Compound & Symmetry & Functional & Result \\
\hline
NaLi2TaO4 & C2/c & G0W0 with spin-orbit coupling & theoretical band gap 7.31 eV \\
Cu16Al16Si4O41 & Cm & r2SCAN+U+rVV10 & volume 10.5 Å³ per atom \\